Relaxed structures from a DFT study of these cases:
- a regular Ge-Ge bond with added 2 H near the interface of GeO2 on Ge(001) (model 2)
- a regular Ge-Ge bond near the interface of GeO2 on Ge(001) (model 2)

They can include metastable forms and reference structures, such as a clean host or a free molecule. Learned potentials proposed many of the starting structures, and made any amorphous part.

A periodic cell (Ge124H6O64), relaxed in r2SCAN:
194
Lattice="11.3532 0 0 0 11.3532 0 -0.3471 0.6245 28.2975" pbc="T T T"
O 11.108 2.501 0.046
Ge 4.562 4.294 0.102
O 6.158 8.125 0.09
Ge 7.63 1.655 0.176
O 0.667 8.395 0.16
O 3.964 9.759 0.291
O 9.86 10.149 0.857
O 9.539 4.478 1.028
Ge 5.191 8.945 1.316
Ge 2.917 5.687 1.423
Ge 5.854 2.804 1.547
Ge 11.067 9.003 1.532
Ge 8.709 11.322 1.613
Ge 2.247 0.734 1.742
Ge 0.378 2.423 1.72
Ge 8.396 5.688 1.663
Ge 1.375 4.386 2.828
Ge 4.135 7.261 2.844
Ge 9.818 7.29 2.841
Ge 6.909 10.12 2.791
Ge 4.194 1.609 2.951
Ge 1.296 10.199 2.993
Ge 9.931 1.478 3.101
Ge 6.969 4.348 3.081
Ge 11.264 5.825 4.228
Ge 5.581 0.14 4.333
Ge 2.72 8.663 4.292
Ge 8.325 8.653 4.253
Ge 8.464 2.954 4.408
Ge 2.805 3.075 4.36
Ge 5.552 5.879 4.358
Ge 11.27 0.103 4.555
Ge 9.901 4.41 5.745
Ge 1.3 7.233 5.715
Ge 4.171 10.052 5.74
Ge 6.999 1.547 5.78
Ge 1.401 1.599 5.794
Ge 4.158 4.464 5.811
Ge 7.014 7.247 5.768
Ge 9.753 10.018 5.782
Ge -0.044 2.998 7.192
Ge 5.592 3.003 7.175
Ge 8.451 5.809 7.153
Ge 2.716 5.852 7.197
Ge 11.214 8.614 7.16
Ge 5.587 8.655 7.183
Ge 2.783 11.492 7.176
Ge 8.401 11.474 7.201
Ge 1.308 10.07 8.546
Ge 4.19 1.56 8.597
Ge 9.861 1.551 8.581
Ge 1.34 4.405 8.64
Ge 7.024 4.407 8.588
Ge 4.17 7.237 8.605
Ge 9.849 7.195 8.617
Ge 6.997 10.072 8.624
Ge 2.776 2.967 10.03
Ge 8.439 2.975 9.984
Ge 5.593 5.803 10.026
Ge 8.414 8.616 10.006
Ge 2.731 8.668 9.965
Ge -0.077 11.483 10.013
Ge 5.605 11.52 10.024
Ge -0.088 5.798 10.055
Ge 7.024 1.599 11.438
Ge 9.832 4.359 11.446
Ge 1.367 7.236 11.414
Ge 9.846 10.023 11.405
Ge 4.153 10.083 11.368
Ge 1.356 1.545 11.45
Ge 4.203 4.365 11.473
Ge 6.994 7.232 11.464
Ge 2.78 5.821 12.841
Ge -0.063 8.619 12.826
Ge 5.519 8.674 12.814
Ge 8.399 11.444 12.771
Ge 2.817 11.48 12.842
Ge -0.078 2.962 12.859
Ge 5.625 2.978 12.943
Ge 8.409 5.774 12.866
Ge 9.856 1.434 14.171
Ge 9.918 7.141 14.239
Ge 1.418 9.999 14.203
Ge 6.901 10.136 14.208
Ge 4.234 1.488 14.333
Ge 1.353 4.422 14.25
Ge 4.162 7.245 14.303
Ge 7.032 4.416 14.415
Ge 8.254 8.509 15.368
Ge 0.1 11.514 15.534
Ge 8.491 2.85 15.585
Ge 2.813 3.013 15.575
Ge 2.745 8.618 15.747
Ge -0.072 5.76 15.779
Ge 5.871 6.226 15.773
Ge 5.55 11.389 15.891
O 7.136 7.395 16.167
H 3.723 3.96 16.366
O 8.846 9.36 16.798
Ge 1.373 1.676 16.99
Ge 10.188 3.897 16.96
Ge 7.129 1.562 17.093
Ge 10.441 9.989 17.125
Ge 1.126 7.379 17.214
Ge 3.838 10.134 17.308
O 5.221 6.175 17.444
O 0.105 2.827 17.597
O 0.042 8.663 17.821
O 6.284 2.843 18.051
O 9.266 4.242 18.445
O 4.506 8.916 18.488
O 10.056 11.062 18.517
O 1.742 6.557 18.698
Ge 5.271 7.373 18.736
Ge 8.43 0.431 18.813
O 3.682 3.111 18.837
Ge 2.64 0.531 18.851
O 7.3 10.427 18.907
H 0.023 11.13 19.217
Ge 5.275 2.775 19.465
H 3.08 3.539 19.482
O 6.777 7.77 19.573
O 0.959 11.031 19.615
O 4.458 6.431 19.996
O 5.451 1.139 20.104
Ge 9.869 4.275 20.068
H 8.6 1.14 20.158
Ge 1.226 5.896 20.23
Ge 7.2 9.327 20.238
O 10.836 5.724 20.279
O 10.807 2.848 20.504
O 1.882 4.242 20.543
O 5.621 3.849 20.792
O 8.746 9.131 21.02
O 8.47 4.148 21.078
Ge 5.224 5.484 21.245
Ge 0.9 11.283 21.396
Ge 0.896 3.067 21.456
O 6.197 10.114 21.461
O 1.638 6.88 21.608
O 1.639 1.5 21.651
O 10.559 11.183 21.678
Ge 5.612 11.745 21.676
O 6.668 6.1 22.005
O 1.837 9.962 21.971
O 4.016 8.353 22.323
Ge 9.531 9.941 22.348
Ge 7.941 5.004 22.492
O 3.983 5.451 22.478
O 6.487 1.534 22.645
O 4.148 11.415 22.575
Ge 3.038 6.904 22.65
Ge 3.356 9.895 22.824
O 0.505 3.703 23.02
O 9.307 5.903 23.089
O 10.338 8.648 23.184
O 8.492 10.884 23.376
O 7.415 3.947 23.767
Ge 9.369 7.409 23.958
Ge 6.677 2.42 24.131
O 7.729 8.036 24.079
O 0.668 11.13 24.215
O 2.628 7.004 24.348
H 1.39 10.506 24.429
O 3.007 9.789 24.558
Ge 0.885 3.329 24.688
O 2.51 2.697 24.769
O 5.274 2.831 25.073
Ge 8.36 11.254 25.075
O 7.779 1.547 25.173
O -0.195 2.163 25.418
O 10.283 7.17 25.407
O 5.102 8.141 25.36
Ge 3.354 8.242 25.363
O 0.706 4.865 25.454
Ge 6.805 8.519 25.493
Ge 0.086 11.809 25.718
O 7.103 10.232 25.757
Ge 3.786 2.729 25.958
O 9.83 11.151 26.024
Ge 10.774 5.729 26.247
O 9.365 4.726 26.534
O 7.522 7.522 26.733
O 3.833 1.266 26.93
O 2.494 8.175 26.859
O 3.476 4.103 27
O 1.233 11.384 26.971
H 6.605 1.794 27.206
O 5.345 6.046 27.635
O 0.168 6.346 27.688
Ge 2.665 11.775 27.963
Ge 9.156 3.854 28.054
Ge 1.33 7.616 28.084
Ge 6.592 7.177 28.18

A periodic cell (Ge124H6O64, charge +1, net moment 1 μB), relaxed in r2SCAN:
194
Lattice="11.3532 0 0 0 11.3532 0 -0.3471 0.6245 28.2975" pbc="T T T"
O 11.101 2.507 0.042
Ge 4.555 4.302 0.092
O 6.171 8.145 0.085
Ge 7.624 1.658 0.169
O 0.647 8.381 0.151
O 3.961 9.761 0.292
O 9.852 10.155 0.85
O 9.532 4.488 1.016
Ge 5.19 8.948 1.311
Ge 2.908 5.681 1.431
Ge 5.848 2.811 1.538
Ge 11.055 9.003 1.524
Ge 8.7 11.326 1.607
Ge 2.234 0.735 1.726
Ge 0.368 2.427 1.716
Ge 8.387 5.693 1.652
Ge 1.362 4.387 2.832
Ge 4.129 7.265 2.838
Ge 9.804 7.295 2.838
Ge 6.901 10.127 2.789
Ge 4.182 1.614 2.937
Ge 1.286 10.202 2.983
Ge 9.92 1.484 3.096
Ge 6.96 4.354 3.073
Ge 11.252 5.833 4.226
Ge 5.569 0.15 4.326
Ge 2.713 8.67 4.285
Ge 8.314 8.661 4.25
Ge 8.455 2.962 4.403
Ge 2.795 3.077 4.357
Ge 5.544 5.885 4.353
Ge 11.262 0.108 4.547
Ge 9.887 4.42 5.743
Ge 1.29 7.243 5.71
Ge 4.159 10.064 5.736
Ge 1.389 1.605 5.79
Ge 6.987 1.558 5.775
Ge 4.148 4.473 5.805
Ge 7.002 7.255 5.765
Ge 9.743 10.028 5.777
Ge -0.057 3.008 7.186
Ge 5.58 3.015 7.172
Ge 8.439 5.821 7.152
Ge 2.706 5.862 7.191
Ge 11.204 8.626 7.157
Ge 5.575 8.666 7.178
Ge 2.77 11.503 7.175
Ge 8.39 11.486 7.196
Ge 1.294 10.084 8.546
Ge 4.176 1.577 8.595
Ge 9.848 1.564 8.578
Ge 1.327 4.418 8.633
Ge 7.011 4.42 8.586
Ge 9.836 7.21 8.614
Ge 4.157 7.251 8.602
Ge 6.985 10.084 8.619
Ge 2.758 2.984 10.029
Ge 8.428 2.991 9.982
Ge -0.102 5.811 10.048
Ge 5.58 5.819 10.024
Ge 8.401 8.631 10.005
Ge 2.72 8.684 9.964
Ge -0.089 11.499 10.013
Ge 5.59 11.533 10.017
Ge 7.005 1.617 11.43
Ge 9.82 4.377 11.444
Ge 1.349 7.254 11.407
Ge 9.831 10.042 11.405
Ge 4.142 10.1 11.368
Ge 1.341 1.563 11.454
Ge 4.183 4.388 11.472
Ge 6.981 7.246 11.464
Ge 2.764 5.851 12.839
Ge -0.084 8.63 12.824
Ge 5.506 8.691 12.815
Ge 2.807 11.499 12.844
Ge 8.377 11.465 12.767
Ge -0.092 2.983 12.862
Ge 5.612 3.001 12.935
Ge 8.399 5.792 12.865
Ge 9.815 1.471 14.167
Ge 1.331 4.461 14.249
Ge 9.898 7.163 14.246
Ge 1.406 10.015 14.196
Ge 6.897 10.143 14.208
Ge 4.226 1.509 14.336
Ge 4.151 7.27 14.31
Ge 7.009 4.44 14.407
Ge 8.241 8.523 15.392
Ge 0.028 11.491 15.503
Ge 8.449 2.88 15.597
Ge 2.813 3.058 15.558
Ge -0.096 5.789 15.791
Ge 5.856 6.239 15.774
Ge 2.693 8.612 15.758
Ge 5.586 11.435 15.887
O 7.102 7.425 16.183
H 3.675 3.962 16.445
O 8.833 9.347 16.843
Ge 1.272 1.743 16.864
Ge 10.131 3.946 16.968
Ge 7.137 1.574 17.136
Ge 10.422 9.991 17.151
Ge 1.102 7.384 17.252
Ge 3.952 10.063 17.27
O 5.221 6.161 17.45
O 0.051 2.849 17.573
O 0.057 8.7 17.857
O 6.206 2.783 18.099
O 9.241 4.248 18.475
O 4.544 8.895 18.5
O 10.082 11.087 18.537
Ge 2.532 0.472 18.572
O 1.742 6.581 18.728
Ge 5.309 7.341 18.754
Ge 8.45 0.445 18.854
O 3.566 2.875 18.915
O 7.312 10.447 18.94
H 0.065 11.176 19.194
Ge 5.204 2.667 19.513
H 2.999 3.439 19.491
O 6.817 7.763 19.565
O 1.023 11.084 19.566
O 4.481 6.404 20.001
Ge 9.882 4.254 20.087
O 5.333 1.035 20.157
H 8.617 1.153 20.199
O 10.844 5.71 20.288
Ge 1.231 5.898 20.256
Ge 7.234 9.315 20.25
O 10.851 2.83 20.467
O 1.905 4.245 20.529
O 5.568 3.789 20.783
O 8.799 9.136 20.994
O 8.504 4.086 21.117
Ge 5.222 5.433 21.248
Ge 0.932 3.053 21.435
Ge 0.977 11.284 21.386
O 6.229 10.067 21.491
O 1.735 1.502 21.552
O 1.648 6.855 21.649
O 10.635 11.149 21.614
Ge 5.636 11.692 21.737
O 1.94 9.957 21.878
O 6.681 6.05 21.968
Ge 9.588 9.936 22.328
O 4.04 8.295 22.351
Ge 7.959 4.981 22.504
O 3.988 5.398 22.482
O 6.516 1.538 22.627
Ge 3.055 6.853 22.689
O 4.219 11.35 22.698
Ge 3.389 9.838 22.853
O 0.51 3.643 23
O 9.318 5.904 23.074
O 10.368 8.639 23.177
O 8.558 10.909 23.334
O 7.415 3.945 23.782
Ge 9.381 7.407 23.95
Ge 6.697 2.406 24.134
O 7.74 8.034 24.056
O 0.704 11.152 24.153
O 2.663 6.932 24.389
H 1.392 10.49 24.376
O 2.937 9.717 24.554
Ge 0.898 3.319 24.68
O 2.529 2.704 24.753
Ge 8.396 11.244 25.043
O 5.287 2.801 25.067
O 7.816 1.536 25.157
O 5.104 8.177 25.334
O -0.172 2.15 25.417
O 0.69 4.869 25.404
O 10.282 7.169 25.406
Ge 3.354 8.202 25.39
Ge 6.814 8.518 25.473
O 7.126 10.232 25.71
Ge 0.117 11.793 25.68
Ge 3.797 2.725 25.953
O 9.87 11.114 25.981
Ge 10.771 5.72 26.235
O 9.363 4.718 26.52
O 7.515 7.52 26.717
O 3.837 1.268 26.93
O 2.515 8.146 26.893
O 1.265 11.343 26.921
O 3.485 4.108 26.983
H 6.602 1.795 27.197
O 5.319 6.075 27.628
O 0.179 6.32 27.675
Ge 2.663 11.768 27.948
Ge 9.15 3.859 28.047
Ge 1.317 7.602 28.096
Ge 6.585 7.187 28.169

A periodic cell (Ge124H6O64, charge +2), relaxed in HSE06:
194
Lattice="11.3532 0 0 0 11.3532 0 -0.3471 0.6245 28.2975" pbc="T T T"
O 11.073 2.516 0.043
Ge 4.565 4.342 0.099
O 6.252 8.212 0.125
Ge 7.606 1.668 0.18
O 0.715 8.461 0.195
O 3.972 9.777 0.26
O 9.835 10.176 0.852
O 9.507 4.492 1.034
Ge 5.19 8.977 1.303
Ge 2.88 5.684 1.427
Ge 5.837 2.835 1.541
Ge 11.04 9.035 1.531
Ge 8.681 11.336 1.615
Ge 2.2 0.725 1.696
Ge 0.348 2.432 1.71
Ge 8.381 5.71 1.663
Ge 1.336 4.396 2.833
Ge 4.106 7.29 2.819
Ge 9.793 7.32 2.838
Ge 6.876 10.153 2.801
Ge 4.153 1.627 2.91
Ge 1.257 10.226 3
Ge 9.898 1.504 3.099
Ge 6.942 4.381 3.081
Ge 11.237 5.857 4.228
Ge 5.544 0.185 4.324
Ge 2.775 3.088 4.345
Ge 5.519 5.917 4.345
Ge 2.698 8.695 4.282
Ge 8.297 8.687 4.251
Ge 8.437 2.989 4.407
Ge 11.242 0.141 4.559
Ge 9.867 4.451 5.747
Ge 1.274 7.271 5.71
Ge 4.137 10.096 5.736
Ge 1.368 1.638 5.795
Ge 6.962 1.589 5.777
Ge 4.126 4.497 5.793
Ge 6.98 7.283 5.763
Ge 9.722 10.054 5.781
Ge 2.748 0.183 7.179
Ge 8.367 0.162 7.196
Ge -0.077 3.042 7.189
Ge 5.558 3.049 7.172
Ge 2.687 5.888 7.187
Ge 8.416 5.854 7.154
Ge 5.556 8.698 7.175
Ge 11.189 8.657 7.159
Ge 4.145 1.62 8.598
Ge 9.825 1.597 8.576
Ge 1.304 4.454 8.634
Ge 6.988 4.454 8.59
Ge 9.813 7.246 8.615
Ge 4.136 7.282 8.598
Ge 1.275 10.119 8.554
Ge 6.96 10.118 8.621
Ge 2.73 3.028 10.04
Ge 8.409 3.025 9.983
Ge -0.124 5.848 10.047
Ge 5.557 5.855 10.026
Ge 2.706 8.719 9.968
Ge 8.38 8.671 10.008
Ge -0.113 11.539 10.018
Ge 5.561 11.572 10.01
Ge 6.971 1.653 11.42
Ge 9.803 4.412 11.444
Ge 1.327 7.293 11.404
Ge 4.128 10.14 11.376
Ge 9.809 10.084 11.412
Ge 1.309 1.608 11.467
Ge 4.152 4.438 11.485
Ge 6.961 7.281 11.462
Ge -0.104 8.663 12.824
Ge 5.503 8.735 12.82
Ge 2.778 11.537 12.845
Ge 8.342 11.511 12.761
Ge -0.115 3.035 12.889
Ge 5.588 3.042 12.93
Ge 8.379 5.826 12.855
Ge 2.742 5.917 12.858
Ge 9.743 1.537 14.17
Ge 9.871 7.199 14.237
Ge 1.374 10.06 14.2
Ge 6.911 10.163 14.227
Ge 4.203 1.544 14.333
Ge 1.306 4.536 14.275
Ge 4.126 7.355 14.326
Ge 6.972 4.493 14.393
Ge 8.254 8.548 15.437
Ge -0.087 11.488 15.47
Ge 8.386 2.95 15.629
Ge 2.79 3.098 15.554
Ge 5.834 6.292 15.746
Ge -0.134 5.864 15.819
Ge 2.665 8.694 15.8
Ge 5.586 11.47 15.864
O 7.079 7.462 16.176
H 3.602 3.918 16.569
Ge 1.15 1.787 16.729
O 8.914 9.242 16.921
Ge 10.094 4.005 16.983
Ge 7.089 1.58 17.147
Ge 10.425 10.045 17.229
Ge 1.087 7.456 17.282
Ge 4.028 10.08 17.328
O 5.209 6.169 17.417
O 0.031 2.906 17.543
O 0.18 8.854 17.924
O 5.941 2.61 18.121
Ge 2.417 0.538 18.42
O 9.241 4.201 18.521
O 4.57 8.877 18.524
O 10.08 11.188 18.553
O 1.725 6.592 18.715
Ge 5.314 7.302 18.748
Ge 8.43 0.454 18.861
O 7.319 10.432 18.915
O 3.316 2.144 19.183
H 2.758 2.919 19.447
H 0.296 11.479 19.422
O 6.839 7.708 19.52
Ge 5.102 2.352 19.596
O 1.22 11.531 19.772
O 4.478 6.332 19.957
Ge 9.893 4.209 20.125
H 8.538 1.162 20.214
Ge 1.249 5.863 20.223
Ge 7.305 9.248 20.176
O 5.329 0.783 20.274
O 10.867 5.657 20.279
O 1.914 4.186 20.422
O 10.875 2.836 20.632
O 5.256 3.618 20.722
O 8.908 9.112 20.838
O 8.476 3.997 21.092
Ge 5.123 5.292 21.188
Ge 0.973 3.152 21.538
O 6.369 9.924 21.504
O 1.669 6.795 21.631
O 10.783 11.022 21.577
O 2.224 10.084 21.759
Ge 1.091 11.373 21.828
O 1.727 1.635 21.946
O 6.6 5.857 21.88
Ge 5.791 11.525 21.857
Ge 9.64 9.865 22.22
O 3.923 5.273 22.442
O 4.074 8.146 22.353
Ge 7.924 4.894 22.467
O 6.591 1.508 22.605
Ge 3.046 6.744 22.704
O 9.266 5.877 22.943
Ge 3.522 9.708 22.863
O 0.72 3.977 23.037
O 4.502 11.128 22.951
O 10.34 8.571 23.127
O 8.592 10.845 23.206
O 7.456 3.888 23.789
Ge 9.357 7.332 23.881
O 0.915 11.133 23.911
O 7.71 7.917 24.027
Ge 6.764 2.341 24.14
H 1.554 10.427 24.203
O 2.729 6.798 24.414
O 2.844 9.552 24.48
Ge 0.995 3.41 24.676
O 2.58 2.716 24.805
Ge 8.488 11.173 24.922
O 5.34 2.696 25.047
O 7.906 1.452 25.109
O -0.111 2.111 25.085
O 10.298 7.066 25.293
O 5.093 8.262 25.312
Ge 3.349 8.113 25.401
Ge 6.827 8.475 25.439
Ge 0.238 11.807 25.463
O 0.725 4.793 25.648
O 7.255 10.165 25.631
O 10.048 11.025 25.707
Ge 3.874 2.741 25.971
Ge 10.741 5.714 26.279
O 9.333 4.721 26.548
O 7.497 7.505 26.708
O 1.393 11.39 26.683
O 3.611 4.166 26.933
O 2.494 8.096 26.884
O 3.881 1.331 27
H 6.619 1.81 27.187
O 5.275 6.186 27.69
O 0.044 6.455 27.694
Ge 2.672 11.767 27.904
Ge 9.123 3.866 28.075
Ge 1.286 7.627 28.111
Ge 6.598 7.235 28.19

A periodic cell (Ge124H6O64, charge +2), relaxed in HSE06:
194
Lattice="11.3532 0 0 0 11.3532 0 -0.3471 0.6245 28.2975" pbc="T T T"
O 11.115 2.539 0.088
Ge 4.577 4.329 0.1
O 6.196 8.185 0.124
Ge 7.649 1.691 0.188
O 0.644 8.366 0.186
O 3.967 9.8 0.361
O 9.854 10.174 0.886
O 9.542 4.538 1.024
Ge 5.204 8.973 1.343
Ge 2.911 5.703 1.426
Ge 5.863 2.839 1.55
Ge 11.06 9.024 1.54
Ge 8.707 11.35 1.625
Ge 8.397 5.738 1.651
Ge 2.238 0.767 1.764
Ge 0.377 2.455 1.756
Ge 4.122 7.292 2.847
Ge 6.904 10.162 2.812
Ge 1.37 4.424 2.85
Ge 9.805 7.331 2.859
Ge 4.192 1.655 2.954
Ge 1.283 10.232 3.004
Ge 9.917 1.513 3.119
Ge 6.967 4.398 3.076
Ge 11.258 5.873 4.24
Ge 5.574 0.191 4.343
Ge 2.715 8.705 4.298
Ge 8.318 8.7 4.268
Ge 8.455 3.005 4.412
Ge 2.806 3.117 4.37
Ge 5.545 5.922 4.357
Ge 11.262 0.14 4.566
Ge 1.291 7.285 5.726
Ge 4.16 10.104 5.745
Ge 1.391 1.646 5.794
Ge 6.987 1.603 5.789
Ge 4.154 4.516 5.818
Ge 9.889 4.461 5.752
Ge 7 7.294 5.773
Ge 9.743 10.064 5.796
Ge 2.772 0.196 7.181
Ge 8.389 0.174 7.206
Ge -0.055 3.049 7.19
Ge 5.581 3.06 7.186
Ge 2.708 5.906 7.201
Ge 8.438 5.864 7.157
Ge 5.576 8.707 7.185
Ge 11.212 8.672 7.176
Ge 4.166 1.629 8.605
Ge 9.849 1.607 8.578
Ge 1.324 4.462 8.637
Ge 7.011 4.467 8.598
Ge 4.157 7.297 8.61
Ge 9.831 7.256 8.619
Ge 1.305 10.136 8.561
Ge 6.979 10.13 8.627
Ge 5.579 0.23 10.018
Ge 2.751 3.038 10.044
Ge 8.431 3.03 9.983
Ge -0.104 5.859 10.046
Ge 5.577 5.868 10.032
Ge 2.735 8.738 9.98
Ge 8.397 8.678 10.01
Ge -0.085 11.555 10.018
Ge 6.989 1.667 11.423
Ge 9.824 4.418 11.436
Ge 1.349 7.306 11.399
Ge 9.836 10.096 11.396
Ge 4.159 10.15 11.396
Ge 1.329 1.623 11.475
Ge 4.171 4.447 11.485
Ge 6.977 7.294 11.47
Ge 8.376 11.52 12.742
Ge 8.385 5.813 12.843
Ge -0.09 8.672 12.812
Ge 5.542 8.755 12.85
Ge -0.091 3.064 12.891
Ge 5.603 3.054 12.934
Ge 2.759 5.931 12.85
Ge 2.794 11.546 12.854
Ge 9.758 1.562 14.147
Ge 9.874 7.201 14.2
Ge 1.381 10.058 14.202
Ge 6.974 10.194 14.241
Ge 4.21 1.561 14.334
Ge 1.329 4.567 14.285
Ge 4.144 7.35 14.323
Ge 6.984 4.5 14.405
Ge 8.284 8.531 15.434
Ge -0.045 11.547 15.446
Ge 8.399 2.942 15.623
Ge 2.805 3.124 15.563
Ge -0.16 5.885 15.816
Ge 5.841 6.3 15.764
Ge 2.712 8.721 15.796
Ge 5.638 11.509 15.834
O 7.072 7.494 16.174
H 3.625 3.944 16.572
Ge 1.167 1.833 16.759
O 9.089 9.043 16.934
Ge 10.084 4.018 16.979
Ge 7.058 1.649 17.177
Ge 10.349 10.192 17.2
Ge 1.167 7.401 17.291
Ge 4.117 10.113 17.259
O 5.201 6.2 17.428
O 0.055 2.969 17.553
O 5.902 2.756 18.046
O 0.241 8.993 18.004
Ge 2.518 0.485 18.304
O 9.169 4.239 18.472
O 4.548 8.903 18.503
O 9.931 11.305 18.468
H 0.786 9.5 18.655
O 1.684 6.613 18.786
Ge 5.29 7.331 18.766
Ge 8.294 0.471 18.921
O 7.316 10.355 18.901
O 3.354 2.111 19.153
Ge 5.118 2.446 19.547
H 2.752 2.825 19.468
O 1.546 10.905 19.464
O 6.798 7.711 19.569
O 4.428 6.367 19.959
O 5.539 0.884 20.147
Ge 9.795 4.222 20.09
O 10.791 5.654 20.244
Ge 7.278 9.246 20.238
H 8.437 1.121 20.292
Ge 1.176 5.801 20.267
O 1.812 4.128 20.437
O 10.736 2.801 20.495
O 5.181 3.673 20.723
O 8.846 9.076 20.94
O 8.381 4.043 21.061
Ge 5.072 5.349 21.213
Ge 1.06 11.189 21.156
O 1.672 1.447 21.429
Ge 0.845 2.972 21.42
O 10.72 10.999 21.359
O 6.324 9.973 21.528
O 1.571 6.743 21.665
Ge 5.683 11.565 21.771
O 6.552 5.902 21.905
O 1.816 9.889 21.979
Ge 9.693 9.892 22.239
O 3.951 8.23 22.316
Ge 7.873 4.919 22.474
O 3.872 5.346 22.464
O 4.152 11.259 22.517
O 6.459 1.454 22.672
Ge 2.971 6.809 22.71
Ge 3.322 9.775 22.828
O 0.512 3.546 22.998
O 9.237 5.866 22.96
O 10.372 8.554 23.102
O 8.748 10.921 23.274
O 7.375 3.884 23.757
Ge 9.359 7.348 23.866
O 7.716 7.945 24.004
Ge 6.687 2.347 24.16
O 0.662 11.1 24.216
O 2.633 6.936 24.407
H 1.373 10.464 24.399
O 2.979 9.707 24.545
Ge 0.903 3.27 24.687
O 2.547 2.712 24.773
Ge 8.452 11.206 24.979
O 7.849 1.484 25.117
O 5.295 2.733 25.102
O 0.666 4.836 25.35
O 10.243 7.099 25.319
O 5.106 8.135 25.313
Ge 3.363 8.197 25.393
Ge 6.815 8.483 25.411
O -0.138 2.113 25.461
O 7.133 10.2 25.536
Ge 0.114 11.754 25.735
Ge 3.801 2.729 25.981
O 9.856 11.096 26.008
Ge 10.776 5.703 26.197
O 9.384 4.709 26.542
O 7.513 7.566 26.709
O 2.532 8.171 26.897
O 3.809 1.292 26.975
O 3.537 4.132 26.983
O 1.259 11.342 26.986
H 6.646 1.836 27.202
O 0.205 6.348 27.597
O 5.335 6.118 27.667
Ge 2.657 11.779 27.994
Ge 9.175 3.89 28.083
Ge 1.32 7.614 28.079
Ge 6.601 7.238 28.168
